crystal; symmetry; case; method; result
LaPt4CuGa2; R-3m, no. 166; Zn at the Ga position (Zn_{Ga}), site fraction 1/8; DFT (r2SCAN); density of states within about 0.4 eV of the Fermi level 0.399 states/eV per atom
Ta4Co7RuAl4; P-43m; -; DFT (r2SCAN); "density of states within about 0.4 eV of the Fermi level 0.253 states/eV per atom; spin polarisation near the Fermi level 98.01 %; largest spin moment on one atom 1.180 μB; energy of mixing from TaCo2Al and TaRu2Al in the Fm-3m structure 27.06 meV/atom"
Cr4GeC2As; P-6m2, no. 187; P at the C position (P_{C}), site fraction 1/8; hybrid DFT (HSE06); "density of states within about 0.4 eV of the Fermi level 0.231 states/eV per atom; spin polarisation near the Fermi level 7.27 %; largest spin moment on one atom 2.860 μB"
Sc4Ir3; R-3m; Ti substituting for Sc (7-fold site), 1 in 16; r2SCAN+SOC; density of states within about 0.4 eV of the Fermi level 0.494 states/eV per atom